DFT results

- Ni5Al3 [Cmmm], interstitial Al, with the a axis shorter than b: RPBE (remark: the same calculation in r2SCAN missed its lab check on diffusion in compounds; its lowest form is Al on Ni's site plus Ni interstitial; a lower path may exist; the path runs obliquely to this direction) activation energy for migration along [010] 1.34 eV, total diffusion barrier along the b axis including defect formation, at stoichiometry and 300 °C 4.94 eV
- RuSi (ruthenium monosilicide) [Pm-3m], vacancy-assisted Ni migration, occupying the Ru lattice site, associated with a missing Ru atom: PBEsol on r2SCAN geometries (remark: not checked against measurements; an upper bound; activation energies built on it missed their lab check) migration barrier in all three dimensions 3.64 eV, highest transition-state energy among the impurity hops, referenced to the ground-state impurity–vacancy complex 2.22 eV
- TaN (tantalum(III) nitride) [P-6m2], vacancy-assisted Pd migration, occupying the N lattice site, associated with a missing N atom: RPBE on r2SCAN geometries (remark: not checked against measurements; activation energies built on it missed their lab check) in-plane migration barrier, (001) plane 3.59 eV, Em (3D), upper bound 4.20 eV, highest transition-state energy among the impurity hops, referenced to the ground-state impurity–vacancy complex 0.98 eV
- IrAl [Pm-3m], vacancy-assisted Ta migration, occupying the Al lattice site, associated with a missing Al atom: r2SCAN meta-GGA (remark: not checked against measurements; the ideal crystal is unstable in this method; activation energies built on it missed their lab check) migration barrier in all three dimensions 4.04 eV, highest transition-state energy among the impurity hops, referenced to the ground-state impurity–vacancy complex 4.04 eV